Relaxed structures from a DFT study of an O vacancy near the interface of amorphous SiO2 on monolayer MoS2

They can include metastable forms and reference structures, such as a clean host or a free molecule. Learned potentials proposed many of the starting structures, and made any amorphous part.

A reaction's end (H9Mo16O85S32Si41, charge +1), relaxed in HSE06+D3(BJ):
183
Lattice="12.6898 0 0 0 10.9897 0 0 0 22.2049" pbc="T T T"
S 0.753 0.042 1.562
S 3.922 0.046 1.559
S 7.096 0.044 1.556
S 10.273 0.036 1.554
S 2.34 2.796 1.558
S 5.516 2.791 1.557
S 8.689 2.786 1.553
S 11.86 2.79 1.551
S 0.758 5.544 1.56
S 3.925 5.534 1.562
S 7.102 5.532 1.561
S 10.278 5.536 1.559
S 2.351 8.287 1.599
S 5.515 8.286 1.563
S 8.69 8.292 1.56
S 11.851 8.281 1.568
Mo 0.756 1.876 3.092
Mo 3.929 1.88 3.091
Mo 7.103 1.875 3.093
Mo 10.274 1.871 3.09
Mo 2.34 4.622 3.102
Mo 5.515 4.618 3.096
Mo 8.692 4.615 3.092
Mo 11.861 4.625 3.088
Mo 0.75 7.368 3.106
Mo 3.934 7.362 3.104
Mo 7.11 7.368 3.09
Mo 10.268 7.368 3.098
Mo 2.341 10.129 3.107
Mo 5.511 10.124 3.095
Mo 8.681 10.114 3.092
Mo 11.857 10.115 3.098
S 7.098 0.046 4.631
S 10.26 0.035 4.615
S 0.749 0.051 4.639
S 3.927 0.061 4.631
S 2.341 2.788 4.633
S 5.516 2.789 4.633
S 8.692 2.785 4.631
S 11.861 2.799 4.609
S 0.748 5.535 4.64
S 3.931 5.53 4.638
S 7.107 5.533 4.628
S 10.271 5.531 4.625
S 2.343 8.288 4.639
S 5.525 8.281 4.619
S 8.682 8.283 4.632
S 11.852 8.284 4.639
H 4.862 8.905 6.727
O 11.067 1.379 7.115
H 11.711 6.653 7.108
O 4.572 9.553 7.377
H 10.798 0.526 7.457
O 10.95 3.959 7.683
H 10.19 8.28 7.708
O 11.011 6.634 7.764
O 9.664 9.094 7.761
O 0.602 2.709 7.896
Si 11.661 2.553 8.031
O 7.161 9.822 8.006
Si 5.629 10.081 8.461
Si 10.827 5.266 8.629
Si 8.391 9.066 8.743
O 5.28 0.643 8.759
O 3.082 2.13 8.845
Si 1.525 2.327 9.177
O 7.998 7.564 9.204
O 9.35 5.323 9.278
O 5.481 3.132 9.444
Si 4.531 1.836 9.509
O 6.647 5.377 9.54
O 11.382 2.226 9.616
O 11.994 5.149 9.739
O 0.915 0.915 9.76
Si 8.054 6.106 9.847
O 5.505 9.289 9.863
O 8.71 9.865 10.109
O 4.058 5.186 10.205
O 1.31 3.475 10.322
Si 5.505 4.512 10.253
O 1.651 6.073 10.412
O 11.184 10.745 10.45
Si 12.136 1.063 10.451
Si 0.585 4.881 10.665
O 3.68 7.677 10.775
Si 3.128 6.21 11.023
Si 9.677 10.695 11.049
O 4.354 1.615 11.116
Si 4.532 8.977 11.081
O 9.109 1.237 11.152
O 3.464 10.172 11.307
O 8.114 6.02 11.473
O 5.732 4.337 11.891
O 12.441 1.48 11.989
O 10.579 5.995 11.995
Si 3.72 0.537 12.128
O 9.184 3.658 12.237
O 0.198 4.997 12.254
Si 8.677 2.138 12.41
Si 9.197 5.285 12.404
O 5.458 8.844 12.409
O 7.031 2.176 12.493
O 0.788 10.089 12.495
O 9.665 10.071 12.549
O 3.132 5.907 12.626
O 2.362 1.171 12.722
O 12.557 7.624 12.681
Si 0.826 0.679 12.885
Si 11.924 6.152 12.87
Si 6.183 3.387 13.062
O 4.79 0.216 13.314
Si 0.728 8.764 13.412
O 2.232 8.188 13.645
Si 5.754 9.913 13.589
O 7.283 10.393 13.633
O 9.115 1.325 13.748
Si 8.86 10.696 13.816
H 4.829 2.783 13.86
O 8.957 5.564 13.966
Si 2.818 6.719 13.987
O 0.377 0.863 14.414
O 6.838 4.045 14.355
O 11.486 6.039 14.428
O 4.196 6.842 14.836
O 0.103 9.243 14.839
O 1.683 5.96 14.886
O 5.404 9.213 14.989
Si 10.004 6.067 15.089
O 2.947 3.807 15.153
O 9.406 10.081 15.183
Si 4.176 2.865 15.407
O 9.394 7.486 15.543
Si 0.365 10.684 15.533
O 3.808 1.383 15.807
Si 4.816 7.961 15.822
Si 6.9 3.771 15.968
Si 1.902 4.782 15.964
O 1.833 10.66 16.201
O 7.721 2.426 16.319
O 5.326 3.512 16.289
O 10.072 5.042 16.332
Si 9.278 8.911 16.285
O 0.638 3.874 16.429
O 11.972 0.103 16.605
O 7.529 4.979 16.817
O 5.991 7.384 16.789
O 3.651 8.532 16.782
Si 2.785 0.739 16.919
O 7.867 9.141 17.073
O 2.592 5.349 17.31
O 10.518 8.942 17.29
O 9.743 1.132 17.416
Si 9.012 4.92 17.546
O 1.951 1.931 17.589
Si 8.5 2.091 17.729
Si 0.723 2.976 17.81
Si 11.256 0.809 17.852
Si 6.708 8.345 17.905
O 3.674 10.944 17.992
O 12.068 2.176 18.176
Si 3.869 9.344 18.169
O 9.082 3.497 18.294
O 5.462 9.202 18.539
O 9.328 6.099 18.561
H 6.998 0.692 18.686
O 12.673 8.561 18.742
O 7.488 1.501 18.828
Si 11.15 9.112 18.767
Si 2.196 5.217 18.895
O 1.129 3.985 18.999
O 11.224 10.719 19.065
O 7.464 7.712 19.176
O 2.728 8.82 19.174
O 1.474 6.543 19.423
Si 1.301 8.137 19.599
O 3.577 4.915 19.667
Si 8.933 7.205 19.677
O 10.114 8.324 19.74
H 3.59 4.883 20.624
O 8.824 6.59 21.149
O 0.94 8.576 21.096
H 8.036 6.121 21.429
H 1.602 8.502 21.793

A reaction's end (H9Mo16O85S32Si41, charge +1), relaxed in HSE06+D3(BJ):
183
Lattice="12.6898 0 0 0 10.9897 0 0 0 22.2049" pbc="T T T"
S 0.845 0.066 1.561
S 4.015 0.072 1.562
S 7.186 0.069 1.557
S 10.363 0.061 1.552
S 2.431 2.821 1.56
S 5.606 2.816 1.56
S 8.778 2.811 1.554
S 11.95 2.814 1.551
S 0.849 5.567 1.56
S 4.015 5.56 1.564
S 7.189 5.555 1.565
S 10.367 5.56 1.557
S 2.444 8.316 1.596
S 5.605 8.311 1.564
S 8.779 8.318 1.559
S 11.944 8.307 1.563
Mo 0.846 1.9 3.093
Mo 4.019 1.904 3.094
Mo 7.193 1.899 3.095
Mo 10.363 1.895 3.09
Mo 2.43 4.647 3.103
Mo 5.604 4.643 3.099
Mo 8.782 4.64 3.093
Mo 11.951 4.649 3.088
Mo 0.841 7.393 3.102
Mo 4.024 7.388 3.105
Mo 7.2 7.393 3.091
Mo 10.359 7.393 3.093
Mo 5.602 10.149 3.098
Mo 8.772 10.138 3.091
Mo 11.948 10.139 3.096
Mo 2.433 10.154 3.107
S 0.839 0.075 4.639
S 4.018 0.085 4.634
S 7.191 0.07 4.634
S 10.352 0.057 4.613
S 2.429 2.813 4.635
S 5.607 2.813 4.636
S 8.783 2.81 4.632
S 11.95 2.823 4.612
S 0.838 5.561 4.638
S 4.019 5.556 4.64
S 7.198 5.559 4.63
S 10.363 5.559 4.624
S 2.431 8.312 4.638
S 5.616 8.307 4.622
S 8.775 8.308 4.63
S 11.942 8.307 4.636
H 4.807 8.834 6.732
O 10.983 1.448 7.117
H 11.605 6.679 7.147
O 4.475 9.451 7.39
H 10.683 0.604 7.456
O 10.877 4.016 7.729
O 10.936 6.676 7.835
H 10.085 8.249 7.772
O 9.537 9.05 7.802
O 0.524 2.751 7.918
O 7.05 9.788 8.042
Si 11.582 2.603 8.054
Si 5.51 10.029 8.473
O 5.139 0.592 8.729
Si 10.753 5.305 8.697
O 3.003 2.151 8.849
Si 8.274 9.038 8.794
Si 1.448 2.337 9.189
O 7.856 7.544 9.271
O 9.285 5.355 9.361
Si 4.439 1.791 9.517
O 5.441 3.048 9.526
O 11.3 2.255 9.633
O 6.585 5.298 9.665
O 0.824 0.922 9.752
O 11.943 5.187 9.788
Si 7.961 6.096 9.936
O 5.38 9.261 9.888
O 8.607 9.857 10.146
O 4.001 5.052 10.316
Si 12.044 1.072 10.448
O 1.236 3.467 10.356
Si 5.471 4.399 10.393
O 11.08 10.766 10.438
O 1.624 6.049 10.497
Si 0.525 4.875 10.71
O 3.722 7.552 10.938
O 4.221 1.511 11.102
Si 3.103 6.107 11.109
Si 9.58 10.707 11.067
O 9.007 1.241 11.188
Si 4.497 8.917 11.159
O 3.372 10.054 11.413
O 8.041 6.058 11.56
O 12.366 1.473 11.987
O 5.664 4.22 12.017
O 10.505 5.925 12.055
Si 3.632 0.463 12.16
O 9.056 3.649 12.276
O 0.148 4.97 12.306
Si 8.549 2.127 12.457
Si 9.095 5.264 12.476
O 5.475 8.841 12.45
O 0.661 10.06 12.494
O 6.92 2.084 12.563
O 9.61 10.076 12.565
O 2.275 1.11 12.75
O 3.053 5.787 12.738
O 12.467 7.584 12.728
Si 0.724 0.649 12.887
Si 11.845 6.105 12.92
Si 6.01 3.227 13.241
O 4.737 0.196 13.327
Si 0.635 8.745 13.421
O 2.162 8.184 13.61
Si 5.731 9.923 13.628
O 7.256 10.39 13.716
O 9.072 1.329 13.782
H 2.943 4.247 13.87
Si 8.838 10.703 13.852
O 8.899 5.578 14.036
Si 2.784 6.767 14.017
O 0.266 0.839 14.413
O 6.925 3.927 14.402
O 11.446 5.982 14.486
O 2.994 3.856 14.774
O 4.173 6.882 14.83
O 1.677 5.978 14.938
O 0.075 9.221 14.873
Si 4.39 2.803 15.013
O 5.345 9.246 15.033
Si 9.962 6.042 15.152
O 9.424 10.076 15.198
Si 0.347 10.675 15.544
O 3.675 1.506 15.607
O 9.407 7.481 15.609
Si 1.956 4.728 15.896
Si 4.804 7.97 15.853
Si 6.838 3.727 16.018
O 1.855 10.678 16.118
O 5.227 3.506 16.215
O 0.743 3.775 16.333
Si 9.283 8.922 16.315
O 10.014 5.013 16.392
O 7.6 2.368 16.476
O 12.017 0.092 16.675
Si 2.821 0.785 16.785
O 5.991 7.4 16.803
O 3.622 8.481 16.827
O 7.464 4.936 16.884
O 7.864 9.158 17.085
O 2.83 5.095 17.179
O 10.516 8.978 17.329
O 9.773 1.192 17.412
O 1.978 1.882 17.603
Si 8.947 4.9 17.605
O 3.792 0.004 17.791
Si 8.485 2.066 17.818
Si 0.779 2.948 17.783
Si 11.266 0.838 17.879
Si 6.704 8.372 17.92
Si 3.875 9.412 18.134
O 12.103 2.205 18.176
O 9.039 3.489 18.375
O 5.453 9.231 18.539
O 9.275 6.099 18.6
Si 2.312 5.21 18.744
H 6.919 0.739 18.759
O 12.661 8.623 18.814
Si 11.132 9.153 18.811
O 1.189 4.035 18.903
O 1.618 6.635 18.924
O 7.601 1.375 18.969
O 11.197 10.763 19.107
O 7.447 7.749 19.201
O 2.696 9.024 19.168
Si 1.359 8.128 19.493
O 3.609 4.988 19.662
Si 8.91 7.226 19.703
O 10.098 8.339 19.765
H 3.534 4.903 20.613
O 1.085 8.139 21.069
O 8.805 6.625 21.182
H 8.034 6.128 21.46
H 1.796 8.232 21.712
